Relaxed structures from a DFT study of an ordered monolayer of the alcohol C8H18O (R-OH → RO* + ½ H2, R = octyl) on bare TiN(100)

They can include metastable forms, forms that only their symmetry keeps from distorting, and reference structures, such as a clean host or a free molecule. Many lattices were held, and may come from another functional. Learned potentials proposed many of the starting structures, and made any amorphous part.

A slab (16 C, 34 H, 20 N, 2 O and 20 Ti atoms), relaxed in rev-vdW-DF2 with the first 20 atoms held:
92
Lattice="0 10.77 0 -4.1423 -0.8285 0 0 0 36" pbc="T T F"
Ti -2.071 -0.414 1
N 0 0 1
N -2.485 1.657 1
Ti -0.414 2.071 1
Ti -2.9 3.728 1
N -0.828 4.142 1
N -3.314 5.799 1
Ti -1.243 6.213 1
Ti -3.728 7.87 1
N -1.657 8.285 1
N -2.071 -0.414 3.112
Ti 0 0 3.112
Ti -2.485 1.657 3.112
N -0.414 2.071 3.112
N -2.9 3.728 3.112
Ti -0.828 4.142 3.112
Ti -3.314 5.799 3.112
N -1.243 6.214 3.112
N -3.728 7.87 3.112
Ti -1.657 8.285 3.112
Ti -2.074 -0.411 5.23
N -2.489 1.657 5.238
Ti -0.417 2.071 5.235
Ti -2.9 3.724 5.232
N -3.315 5.804 5.238
Ti -1.237 6.179 5.223
Ti -3.734 7.908 5.223
N -1.657 8.281 5.235
N -0.003 0.008 5.272
N -0.829 4.135 5.273
Ti -2.489 1.655 7.233
Ti -3.31 5.794 7.221
Ti -1.659 8.292 7.225
N -2.067 -0.413 7.334
N -0.419 2.064 7.337
N -2.897 3.733 7.343
N -1.248 6.227 7.346
N -3.727 7.856 7.34
Ti -0.834 4.146 7.59
Ti -0.011 10.766 7.574
O -0.729 4.179 9.413
O -3.997 9.81 9.418
H -2.248 8.681 9.574
H -2.461 2.055 10.074
H -3.248 4.352 10.221
C -3.04 9.158 10.213
C -3.977 3.552 10.479
H -4.126 7.313 10.462
H -3.938 1.43 10.844
C -3.225 2.275 10.849
H -2.499 9.909 10.82
C -3.662 8.087 11.103
H -0.418 4.731 11.358
H -1.879 6.911 11.49
H -0.34 9.382 11.677
H -1.113 0.798 11.97
C -2.658 7.449 12.065
C -2.549 2.401 12.215
H -1.803 3.217 12.189
H -3.818 5.682 12.531
H -2.13 8.249 12.619
H -2.639 0.305 12.721
C -1.883 1.115 12.701
H -3.31 2.711 12.959
C -3.306 6.498 13.072
H -1.554 5.314 13.545
H -4.098 7.043 13.619
H -3.991 9.554 13.933
C -1.263 1.247 14.092
H -0.488 2.038 14.079
C -2.324 5.904 14.08
C -0.653 -0.052 14.617
H -3.517 4.191 14.646
H -1.776 6.725 14.581
H -1.422 9.919 14.595
H -2.04 1.596 14.801
C -2.987 5.026 15.141
H -1.214 3.903 15.637
H -3.768 5.611 15.663
H -2.845 8.332 15.904
C -0.093 0.068 16.035
H -3.457 0.026 16.051
C -2.004 4.465 16.167
C -3.654 8.697 16.559
H -0.285 8.739 16.597
H -0.894 0.419 16.713
H -1.491 5.304 16.67
H -3.151 2.697 16.75
C -2.648 3.561 17.218
H -3.239 8.809 17.574
H -3.407 4.105 17.804
H -1.896 3.17 17.922

A slab (16 C, 34 H, 20 N, 2 O and 20 Ti atoms), relaxed in rev-vdW-DF2 with the first 20 atoms held:
92
Lattice="5.7992 3.3138 0 -3.3138 5.7992 0 0 0 36" pbc="T T F"
N 0 0 1
Ti -0.414 2.071 1
N 1.657 2.485 1
Ti 3.728 2.9 1
N -0.828 4.142 1
Ti 1.243 4.556 1
N 3.314 4.971 1
Ti -1.243 6.213 1
N 0.828 6.628 1
Ti 2.9 7.042 1
Ti 0 0 3.112
N -0.414 2.071 3.112
Ti 1.657 2.485 3.112
N 3.728 2.9 3.112
Ti -0.828 4.142 3.112
N 1.243 4.557 3.112
Ti 3.314 4.971 3.112
N -1.243 6.213 3.112
Ti 0.828 6.628 3.112
N 2.9 7.042 3.112
Ti -0.42 2.072 5.226
Ti 3.701 2.934 5.22
N -0.828 4.154 5.245
Ti 1.271 4.522 5.219
Ti -1.242 6.251 5.224
N 0.828 6.627 5.246
Ti 2.9 7.005 5.225
N 2.483 9.103 5.244
N 1.651 2.482 5.274
N 3.315 4.974 5.278
Ti 0.004 0.01 7.223
Ti -0.837 4.136 7.225
Ti 0.834 6.625 7.23
N -0.419 2.072 7.316
N 3.742 2.891 7.342
N -1.239 6.195 7.35
N 1.231 4.562 7.359
N 2.896 7.061 7.358
Ti 1.652 2.48 7.562
Ti 3.312 4.975 7.596
O 1.675 2.329 9.387
O 3.443 5.102 9.425
H -0.87 3.161 9.901
H -0.352 6.586 9.906
C 2.215 1.479 10.364
C 4.112 5.885 10.382
H 2.743 7.558 10.43
H 1.402 0.839 10.773
H 3.683 2.882 11.057
H 4.62 5.209 11.105
C 3.159 6.813 11.136
C 2.864 2.276 11.486
H 1.474 3.92 11.501
H 2.303 6.214 11.499
H -1.081 4.776 11.944
C 1.877 3.181 12.218
H 0.01 7.36 12.197
C -1.954 4.202 12.311
H 0.01 0.096 12.415
H 1.013 2.578 12.563
H -1.54 3.438 12.999
H 3.368 4.496 13.074
C -2.886 5.128 13.096
C 2.504 3.893 13.415
H 1.125 5.558 13.486
H 2.044 7.861 13.46
H -1.341 6.403 13.921
H 2.924 3.139 14.11
C 1.527 4.787 14.174
C -2.209 5.818 14.281
H -0.25 1.707 14.392
H 0.652 4.187 14.492
H -1.792 5.05 14.961
C 0.167 0.935 15.07
H 3.035 6.05 15.079
H 5.097 3.665 15.429
C 2.146 5.469 15.394
H 0.8 7.157 15.426
H 1.694 2.224 15.899
H 2.524 4.697 16.093
C 1.174 6.39 16.131
C 0.839 1.623 16.26
H -0.557 3.295 16.412
H 0.286 5.808 16.44
H 1.271 0.854 16.929
C -0.118 2.511 17.054
H 2.675 7.668 17.069
C 1.791 7.072 17.351
H -0.954 1.923 17.469
H 1.074 7.749 17.844
H 0.392 3.013 17.892
H 2.119 6.329 18.096

A slab (16 C, 34 H, 20 N, 2 O and 20 Ti atoms), relaxed in rev-vdW-DF2 with the first 20 atoms held:
92
Lattice="0 10.77 0 -4.1423 -0.8285 0 0 0 36" pbc="T T F"
Ti -2.071 -0.414 1
N 0 0 1
N -2.485 1.657 1
Ti -0.414 2.071 1
Ti -2.9 3.728 1
N -0.828 4.142 1
N -3.314 5.799 1
Ti -1.243 6.213 1
Ti -3.728 7.87 1
N -1.657 8.285 1
N -2.071 -0.414 3.112
Ti 0 0 3.112
Ti -2.485 1.657 3.112
N -0.414 2.071 3.112
N -2.9 3.728 3.112
Ti -0.828 4.142 3.112
Ti -3.314 5.799 3.112
N -1.243 6.214 3.112
N -3.728 7.87 3.112
Ti -1.657 8.285 3.112
Ti -2.069 -0.413 5.229
N -2.482 1.658 5.235
Ti -0.411 2.071 5.227
Ti -2.898 3.729 5.228
N -3.315 5.805 5.24
Ti -1.239 6.18 5.227
Ti -3.734 7.907 5.228
N -1.655 8.28 5.24
N -4.141 -0.821 5.268
N -0.827 4.136 5.268
Ti -2.481 1.657 7.225
Ti -3.314 5.791 7.228
Ti -1.66 8.294 7.23
N -2.071 -0.413 7.334
N -0.405 2.07 7.327
N -2.907 3.727 7.331
N -1.246 6.224 7.355
N -3.724 7.862 7.355
Ti -4.13 -0.817 7.583
Ti -0.824 4.136 7.57
O -0.961 4.137 9.398
O -0.064 10.694 9.423
H -1.236 9.007 9.74
H -2.716 5.131 9.882
C -0.668 9.786 10.311
H -2.994 2.72 10.446
C -1.884 4.559 10.366
H -3.046 7.755 10.566
H -1.426 10.321 10.918
H -1.371 5.263 11.056
C -2.481 3.397 11.152
C -3.787 8.27 11.207
H -0.734 2.137 11.35
H -0.801 7.316 11.582
H -3.276 3.814 11.799
H -3.235 9.046 11.769
C -1.477 2.628 12.006
C -0.287 8.101 12.169
H -2.693 0.856 12.286
H -0.912 3.341 12.638
H -2.634 6.13 12.551
H -1.077 8.608 12.753
C -2.148 1.591 12.91
C -3.44 6.613 13.13
H -0.406 0.346 13.232
H -0.458 5.645 13.436
H -2.921 2.093 13.523
H -2.944 7.394 13.738
C -1.174 0.865 13.836
C -4.087 5.581 14.052
H -2.368 9.861 14.188
H -0.623 1.615 14.436
H -2.299 4.414 14.395
H -0.739 6.897 14.648
C -1.841 -0.136 14.781
C -3.102 4.885 14.992
H -0.07 9.455 15.145
H -0.128 3.917 15.237
H -2.625 0.379 15.367
H -2.604 5.642 15.628
C -0.855 9.961 15.735
C -3.759 3.829 15.88
H -1.985 2.605 16.243
H -2.015 8.155 16.151
H -0.333 -0.027 16.318
H -0.413 5.134 16.479
C -1.492 8.958 16.697
C -2.787 3.106 16.811
H -0.733 8.485 17.341
H -3.304 2.338 17.409
H -2.233 9.446 17.352
H -2.306 3.809 17.511

A slab (8 C, 17 H, 12 N, 1 O and 12 Ti atoms), relaxed in rev-vdW-DF2 with the first 12 atoms held:
50
Lattice="-3.3138 5.7992 0 -4.1423 -0.8285 0 0 0 36" pbc="T T F"
Ti -2.071 -0.414 1
N 0 0 1
Ti -4.557 1.243 1
N -2.485 1.657 1
N -4.971 3.314 1
Ti -2.9 3.728 1
N -2.071 -0.414 3.112
Ti 0 0 3.112
N -4.557 1.243 3.112
Ti -2.485 1.657 3.112
Ti -4.971 3.314 3.112
N -2.9 3.728 3.112
Ti -2.082 -0.372 5.231
Ti -4.56 1.241 5.238
N -4.976 3.322 5.242
Ti -2.895 3.687 5.229
N -3.315 5.791 5.24
N -2.488 1.658 5.281
Ti -0.006 0.005 7.238
Ti -4.973 3.308 7.23
N -4.555 1.245 7.349
N -2.909 3.741 7.359
N -5.388 5.369 7.355
Ti -2.49 1.656 7.587
O -2.381 1.654 9.422
H -4.075 -0.606 9.786
H -4.839 1.625 10.323
H -4.734 5.277 10.446
C -1.44 1.638 10.465
C -0.7 0.305 10.589
H -1.975 1.835 11.415
H -5.975 3.656 11.456
C -4.156 -0.648 11.949
H -3.364 3.82 12.032
H -3.423 0.174 12.069
C -6.781 3.812 12.199
H -0.774 0.34 12.738
H -4.693 2.216 13.235
C -6.211 3.714 13.616
H -2.106 2.383 13.754
H -5.487 4.537 13.776
C -5.534 2.382 13.935
H -2.886 4.716 14.343
H -3.472 0.802 15.005
C -5.02 2.295 15.373
H -0.879 0.947 15.542
H -4.32 3.131 15.558
C -4.329 0.967 15.679
H -5.866 2.446 16.07
H -3.954 0.929 16.714

A slab (8 C, 17 H, 12 N, 1 O and 12 Ti atoms), relaxed in rev-vdW-DF2 with the first 12 atoms held:
50
Lattice="-3.3138 5.7992 0 -4.1423 -0.8285 0 0 0 36" pbc="T T F"
Ti -2.071 -0.414 1
N 0 0 1
Ti -4.557 1.243 1
N -2.485 1.657 1
N -4.971 3.314 1
Ti -2.9 3.728 1
N -2.071 -0.414 3.112
Ti 0 0 3.112
N -4.557 1.243 3.112
Ti -2.485 1.657 3.112
Ti -4.971 3.314 3.112
N -2.9 3.728 3.112
Ti -2.078 -0.369 5.231
Ti -4.555 1.242 5.235
N -4.971 3.322 5.246
Ti -2.89 3.688 5.234
N -3.31 5.791 5.239
N -2.485 1.659 5.279
Ti -4.142 -0.823 7.234
Ti -4.967 3.305 7.239
N -4.561 1.244 7.337
N -5.378 5.372 7.345
N -2.896 3.738 7.384
Ti -2.479 1.665 7.582
O -2.591 1.485 9.432
H -3.864 -0.164 9.528
H -4.768 4.948 9.989
C -3.167 0.436 10.172
H -6.592 3.469 10.783
C -5.443 5.307 10.789
H -3.824 0.861 10.958
H -1.504 0.096 11.484
C -6.066 4.114 11.514
H -4.26 2.927 11.576
H -6.838 4.473 12.221
H -1.988 2.242 12.251
C -5.041 3.275 12.278
C -5.658 2.077 13
H -4.523 3.917 13.015
H -3.835 0.925 13.198
H -2.336 3.258 13.653
H -1.656 0.272 13.808
C -4.662 1.278 13.841
C -1.15 0.911 14.555
H -4.195 1.948 14.589
H -6.815 4.636 14.705
H -1.948 1.272 15.227
C -0.158 0.064 15.352
H -3.974 5.006 15.831
H -3.816 -0.173 16.147

A slab (8 C, 17 H, 12 N, 1 O and 12 Ti atoms), relaxed in rev-vdW-DF2 with the first 12 atoms held:
50
Lattice="-3.3138 5.7992 0 -4.1423 -0.8285 0 0 0 36" pbc="T T F"
Ti -2.071 -0.414 1
N 0 0 1
Ti -4.557 1.243 1
N -2.485 1.657 1
N -4.971 3.314 1
Ti -2.9 3.728 1
N -2.071 -0.414 3.112
Ti 0 0 3.112
N -4.557 1.243 3.112
Ti -2.485 1.657 3.112
Ti -4.971 3.314 3.112
N -2.9 3.728 3.112
N -4.143 -0.819 5.244
Ti -4.565 1.287 5.23
N -2.483 1.649 5.243
Ti -2.898 3.728 5.235
Ti -5.376 5.343 5.228
N -4.97 3.315 5.278
Ti -2.488 1.661 7.233
Ti -3.311 5.793 7.234
N -2.903 3.728 7.342
N -2.071 -0.4 7.364
N -4.553 1.229 7.363
Ti -4.966 3.319 7.586
O -5.041 3.251 9.415
H -2.135 2.526 10.013
C -5.726 2.573 10.436
H -3.315 4.666 10.412
H -5.548 5.306 11.128
H -4.982 2.171 11.156
C -2.572 4.316 11.151
H -3.136 3.7 11.877
C -6.068 4.67 11.868
H -4.551 0.066 11.966
H -2.65 1.561 12.64
H -5.285 4.3 12.558
C -3.762 -0.291 12.654
C -3.14 0.9 13.381
H -3.448 5.691 13.391
H -4.947 2.082 13.539
H -2.332 0.542 14.045
C -4.141 1.715 14.201
H -2.981 3.534 14.197
H -4.635 1.051 14.937
C -3.507 2.898 14.932
H -5.29 4.158 15.06
H -2.726 2.523 15.616
C -4.502 3.753 15.717
H -3.999 4.606 16.201
H -5 3.166 16.506

A slab (16 C, 34 H, 28 N, 2 O and 28 Ti atoms), relaxed in rev-vdW-DF2 with the first 28 atoms held:
108
Lattice="-5.7992 7.4561 0 -5.7992 -3.3138 0 0 0 36" pbc="T T F"
Ti -6.214 -1.243 1
N -4.142 -0.829 1
Ti -2.071 -0.414 1
N 0 0 1
N -6.628 0.828 1
Ti -4.557 1.243 1
N -2.485 1.657 1
N -9.113 2.485 1
Ti -7.042 2.9 1
N -4.971 3.314 1
Ti -2.9 3.728 1
Ti -9.527 4.556 1
N -7.456 4.971 1
Ti -5.385 5.385 1
N -6.214 -1.243 3.112
Ti -4.142 -0.829 3.112
N -2.071 -0.414 3.112
Ti 0 0 3.112
Ti -6.628 0.828 3.112
N -4.557 1.243 3.112
Ti -2.485 1.657 3.112
Ti -9.113 2.485 3.112
N -7.042 2.9 3.112
Ti -4.971 3.314 3.112
N -2.9 3.728 3.112
N -9.527 4.557 3.112
Ti -7.456 4.971 3.112
N -5.385 5.385 3.112
Ti -6.212 -1.247 5.233
N -4.145 -0.825 5.242
Ti -2.067 -0.442 5.221
N -6.634 0.835 5.245
Ti -4.557 1.269 5.219
N -2.483 1.653 5.236
N -9.115 2.486 5.25
Ti -7.016 2.931 5.217
Ti -2.927 3.731 5.218
N -11.591 4.137 5.245
Ti -9.504 4.557 5.224
Ti -5.419 5.36 5.23
N -4.97 3.317 5.278
N -7.461 4.969 5.281
Ti -4.141 -0.839 7.231
Ti -0.017 0.01 7.246
Ti -6.612 0.82 7.227
Ti -2.485 1.669 7.22
Ti -9.108 2.486 7.23
N -2.079 -0.393 7.338
N -8.682 0.424 7.336
N -4.551 1.228 7.344
N -7.053 2.889 7.347
N -6.216 -1.239 7.409
N -9.537 4.551 7.361
N -5.376 5.39 7.35
Ti -4.967 3.313 7.559
Ti -7.467 4.973 7.6
O -4.835 3.158 9.407
O -7.452 5.097 9.428
H -11.159 3.643 9.629
H -7.892 -0.195 9.824
H -3.899 1.364 9.85
H -1.17 0.201 10.035
C -4.082 2.371 10.295
C -6.173 6.974 10.39
C -6.742 5.561 10.548
H -9.177 1.779 10.645
C -2.759 3.017 10.703
H -5.92 4.852 10.765
H -4.027 -1.99 10.959
H -5.592 -1.185 11.18
H -6.768 1.888 11.171
H -4.682 2.205 11.211
C -8.753 1.06 11.374
H -2.254 2.325 11.404
H -7.428 5.562 11.42
C -4.904 -1.925 11.634
C -11.392 4.167 11.712
C -7.475 1.63 11.982
H -10.674 3.422 12.102
H -8.171 3.659 12.221
H -3.715 4.264 12.171
H -2.929 -0.063 12.359
H -0.61 0.076 12.458
H -4.519 0.674 12.579
H -6.986 0.849 12.598
C -7.733 2.861 12.85
H -5.713 3.631 12.809
C -4.469 -1.436 13.019
C -3.817 -0.055 13.022
H -9.577 5.281 13.466
H -8.498 2.612 13.611
C -6.488 3.39 13.56
H -5.354 -1.414 13.686
H -1.86 1.828 13.793
H -7.17 5.426 13.774
H -3.463 2.57 13.99
H -6.062 2.588 14.196
C -3.414 0.428 14.416
C -2.775 1.817 14.408
C -6.756 4.627 14.417
H -4.727 5.421 14.404
H -2.717 -0.301 14.87
H -4.31 0.435 15.065
C -5.51 5.148 15.131
H -7.544 4.394 15.158
H -2.496 2.144 15.423
H -5.729 6.043 15.734
H -5.086 4.382 15.802

A slab (16 C, 34 H, 28 N, 2 O and 28 Ti atoms), relaxed in rev-vdW-DF2 with the first 28 atoms held:
108
Lattice="-5.7992 7.4561 0 -5.7992 -3.3138 0 0 0 36" pbc="T T F"
Ti -6.214 -1.243 1
N -4.142 -0.829 1
Ti -2.071 -0.414 1
N 0 0 1
N -6.628 0.828 1
Ti -4.557 1.243 1
N -2.485 1.657 1
N -9.113 2.485 1
Ti -7.042 2.9 1
N -4.971 3.314 1
Ti -2.9 3.728 1
Ti -9.527 4.556 1
N -7.456 4.971 1
Ti -5.385 5.385 1
N -6.214 -1.243 3.112
Ti -4.142 -0.829 3.112
N -2.071 -0.414 3.112
Ti 0 0 3.112
Ti -6.628 0.828 3.112
N -4.557 1.243 3.112
Ti -2.485 1.657 3.112
Ti -9.113 2.485 3.112
N -7.042 2.9 3.112
Ti -4.971 3.314 3.112
N -2.9 3.728 3.112
N -9.527 4.557 3.112
Ti -7.456 4.971 3.112
N -5.385 5.385 3.112
Ti -6.213 -1.243 5.23
N -4.133 -0.825 5.241
Ti -2.037 -0.403 5.224
Ti -8.667 0.421 5.225
Ti -4.597 1.23 5.222
N -2.497 1.655 5.246
N -9.115 2.487 5.238
Ti -7.043 2.881 5.224
N -4.965 3.32 5.245
Ti -9.563 4.553 5.226
N -7.463 4.967 5.246
Ti -5.386 5.408 5.22
N -5.801 -3.309 5.275
N -6.63 0.825 5.275
Ti -4.154 -0.825 7.233
Ti -2.472 1.657 7.235
Ti -9.115 2.487 7.238
Ti -4.976 3.298 7.228
Ti -7.448 4.985 7.229
N -6.213 -1.25 7.336
N -4.548 1.249 7.341
N -9.514 4.563 7.345
N -5.385 5.372 7.345
N -2.078 -0.412 7.379
N -7.049 2.917 7.367
N -2.913 3.725 7.373
Ti -6.648 0.844 7.564
Ti -5.8 7.453 7.584
O -6.502 0.771 9.417
O -11.413 4.018 9.438
H -4.687 -0.236 9.589
H -9.696 2.829 9.565
H -4.423 2.285 9.953
H -9.193 5.289 10.044
C -5.401 0.38 10.195
C -10.356 3.488 10.196
H -2.65 0.726 10.756
C -4.652 1.574 10.774
H -7.568 3.571 10.79
C -9.494 4.572 10.832
H -5.743 -0.29 11.008
H -4.962 6.127 10.977
H -4.318 -2.317 11.548
H -8.201 -0.199 11.451
C -3.359 1.173 11.483
H -5.324 2.106 11.471
C -8.248 4.03 11.536
H -7.259 5.954 11.624
H -3.58 0.377 12.221
C -2.691 2.348 12.197
H -8.532 3.214 12.228
H -5.521 4.288 12.265
C -7.514 5.125 12.314
H -6.519 -1.84 12.351
H -3.431 2.828 12.866
C -7.269 -1.373 13.02
C -6.247 4.646 13.021
H -6.43 0.623 13.059
H -8.205 5.559 13.063
H -5.417 6.633 13.26
H -1.759 1.154 13.744
H -9.378 1.657 13.696
H -6.483 3.768 13.655
H -4.621 -0.981 13.777
C -6.635 -0.201 13.771
C -5.589 5.73 13.878
C -5.343 -0.562 14.504
H -7.365 0.206 14.498
H -4.5 1.45 14.508
C -4.264 5.291 14.502
H -9.188 3.965 14.712
H -6.291 6.042 14.676
H -4.433 4.395 15.129
H -5.544 -1.373 15.228
C -4.715 0.635 15.219
C -9.393 3.074 15.33
H -3.769 0.367 15.717
H -8.436 2.733 15.755
H -5.397 1.037 15.987
H -10.039 3.394 16.165

A slab (16 C, 34 H, 28 N, 2 O and 28 Ti atoms), relaxed in rev-vdW-DF2 with the first 28 atoms held:
108
Lattice="-5.7992 7.4561 0 -5.7992 -3.3138 0 0 0 36" pbc="T T F"
Ti -6.214 -1.243 1
N -4.142 -0.829 1
Ti -2.071 -0.414 1
N 0 0 1
N -6.628 0.828 1
Ti -4.557 1.243 1
N -2.485 1.657 1
N -9.113 2.485 1
Ti -7.042 2.9 1
N -4.971 3.314 1
Ti -2.9 3.728 1
Ti -9.527 4.556 1
N -7.456 4.971 1
Ti -5.385 5.385 1
N -6.214 -1.243 3.112
Ti -4.142 -0.829 3.112
N -2.071 -0.414 3.112
Ti 0 0 3.112
Ti -6.628 0.828 3.112
N -4.557 1.243 3.112
Ti -2.485 1.657 3.112
Ti -9.113 2.485 3.112
N -7.042 2.9 3.112
Ti -4.971 3.314 3.112
N -2.9 3.728 3.112
N -9.527 4.557 3.112
Ti -7.456 4.971 3.112
N -5.385 5.385 3.112
Ti -6.247 -1.258 5.225
N -4.152 -0.832 5.245
Ti -2.068 -0.415 5.23
N -6.621 0.832 5.247
Ti -4.522 1.247 5.225
N -9.12 2.479 5.246
Ti -7.042 2.921 5.222
N -4.971 3.314 5.237
Ti -2.901 3.708 5.218
N -11.587 4.144 5.24
Ti -9.492 4.566 5.223
Ti -5.424 5.381 5.233
N -2.484 1.653 5.273
N -7.459 4.973 5.276
Ti -4.134 -0.827 7.233
Ti -0.012 -0.002 7.245
Ti -6.632 0.813 7.23
Ti -9.099 2.498 7.228
Ti -4.975 3.313 7.236
N -2.074 -0.408 7.332
N -8.7 0.43 7.34
N -6.205 -1.242 7.373
N -4.573 1.235 7.351
N -7.04 2.885 7.366
N -9.53 4.552 7.366
N -5.373 5.382 7.357
Ti -2.482 1.66 7.546
Ti -7.461 4.97 7.594
O -2.633 1.784 9.412
O -7.392 5.056 9.433
H -11.228 3.716 9.5
H -4.152 3.191 9.554
C -3.699 2.337 10.134
H -4.507 1.582 10.263
H -1.079 0.062 10.434
H -5.579 4.718 10.361
C -6.47 5.379 10.443
C -6.009 6.836 10.433
H -8.266 1.452 10.739
H -3.986 -1.968 10.8
H -7.043 0.213 11.078
H -6.937 5.168 11.427
C -7.99 0.648 11.454
C -3.277 2.887 11.486
H -10.002 3.11 11.545
C -10.872 3.794 11.609
C -4.56 -2.226 11.712
H -5.418 -1.526 11.759
H -4.18 3.303 11.967
H -2.94 2.05 12.122
H -2.62 -0.297 12.228
H -6.712 3.013 12.224
H -5.597 6.846 12.549
H -5.678 1.675 12.744
C -7.789 1.244 12.85
C -3.672 -2.048 12.944
H -8.616 4.706 12.868
C -6.618 2.21 12.98
C -3.14 -0.632 13.147
H -8.721 1.759 13.155
H -3.991 0.064 13.286
H -7.652 0.419 13.575
H -1.118 1.259 13.686
H -4.235 -2.357 13.847
H -5.376 4.562 13.784
H -7.147 6.232 14.19
C -2.191 -0.526 14.343
C -6.519 2.826 14.378
H -4.395 3.214 14.359
C -1.651 0.885 14.576
H -7.457 3.371 14.602
C -5.329 3.769 14.555
H -2.471 1.592 14.791
H -6.455 2.013 15.129
H -2.714 -0.878 15.252
H -0.95 0.916 15.425
C -5.261 4.407 15.942
H -4.393 5.079 16.034
H -6.168 4.997 16.153
H -5.176 3.637 16.726
